Calculated properties

| crystal | space group | functional | width of the photon-energy range with hyperbolic dispersion [eV] | average imaginary part of the interband relative permittivity (800–2500 nm) |
|---|---|---|---|---|
| InAu2Te | P4/mmm, no. 123 | DFT-r2SCAN | 0.00 | 28 |
| Ga4ZnNi5 | P4/mmm, no. 123 | DFT-r2SCAN | 0.00 | 9.3 |
| BiGa4In2 | P2/m, no. 10 | DFT-r2SCAN | 0.00 | 83 |
| Ca3Au4Bi | R-3m | DFT-r2SCAN | 0.00 | 41 |
| TaAl14 | P42/mnm | DFT-r2SCAN | 0.00 | 108 |
| BaPd2Ge2 | P4/nmm | DFT-r2SCAN | 0.00 | 36 |
| Rh4Sr3Si4 | Immm, no. 71 | DFT-r2SCAN | 0.00 | 35 |
| InPt2Ba | R-3m, no. 166 | DFT-r2SCAN | 0.14 | 25 |
| Sc3RuPt2 | P4/mmm | DFT-r2SCAN | 0.00 | 39 |
| L10 AuPd | P4/mmm, no. 123 | DFT-r2SCAN | 0.00 | 25 |
| SrPdAuIn2 | P4/nmm | DFT-r2SCAN | 0.00 | 41 |
| CuRhTi4 | Cmmm, no. 65 | DFT-r2SCAN | 0.00 | 54 |